First-principles data

monoclinic strontium cobalt tungstate, T/K = 300 | r2SCAN+U | median free path of the heat carriers: 22 nm | median group speed of heat-conducting phonon modes: 2.7 km/s | κ-weighted median phonon relaxation time: 8.0 ps
Ag$_{2}$Bi$_{2}$Al$_{2}$S$_{3}$Cl$_{8}$ (P-62c) | r2SCAN+rVV10 and r2SCAN | energy-harvesting figure of merit FOM_max: 0.21 GPa